[an optimally tuned hybrid (PBE-based, with a spin-orbit correction)] Ga5LiS8 (C2, #5): theoretical Eg^dir − Eg (optimally tuned hybrid) = 0.00 eV
[the study of adsorption in BEEF-vdW (on RPBE's structures)] Fe4Si (R-3m, #166), (01-15) slab, slab: large: BEEF-vdW ensemble standard deviation of the COOH adsorption energy = 0.22 eV, BEEF-vdW ensemble standard deviation of the HCOO adsorption energy = 0.28 eV, σ_BEEF-vdW(ΔE_ads(COOH) − ΔE_ads(HCOO)) = 0.23 eV